First-principles data

* PtSi3P2 (space group P1): r2SCAN meta-GGA (remark: signs depend on the cell's orientation) electronic part of the linear electro-optic coefficient r12 1.26 pm/V, electronic part of the linear electro-optic coefficient r61 1.14 pm/V, electronic part of the linear electro-optic coefficient r21 0.61 pm/V, electronic part of the linear electro-optic coefficient r41 -0.49 pm/V, electronic part of the linear electro-optic coefficient r52 -0.53 pm/V, electronic part of the linear electro-optic coefficient r62 0.60 pm/V
* Ba7Cl2F12 (space group P-6): r2SCAN meta-GGA (remark: signs depend on the cell's orientation) electronic part of the linear electro-optic coefficient r11 -0.09 pm/V, electronic part of the linear electro-optic coefficient r22 -0.05 pm/V
* C8H4O4Sn (space group C2): r²SCAN and r²SCAN+rVV10 (remark: signs depend on the cell's orientation) electronic part of the linear electro-optic coefficient r61 0.46 pm/V, electronic part of the linear electro-optic coefficient r41 -0.46 pm/V, electronic part of the linear electro-optic coefficient r12 0.38 pm/V, electronic part of the linear electro-optic coefficient r52 -0.31 pm/V, electronic part of the linear electro-optic coefficient r32 -0.94 pm/V, electronic part of the linear electro-optic coefficient r43 -1.00 pm/V
* gamma-silver sulfide iodide: r2SCAN meta-GGA (remark: signs depend on the cell's orientation) electronic part of the linear electro-optic coefficient r11 -1.17 pm/V, electronic part of the linear electro-optic coefficient r33 -2.35 pm/V, electronic part of the linear electro-optic coefficient r51 -0.23 pm/V, electronic part of the linear electro-optic coefficient r22 -0.07 pm/V, electronic part of the linear electro-optic coefficient r13 -0.23 pm/V, electronic part of the linear electro-optic coefficient r41 0.00 pm/V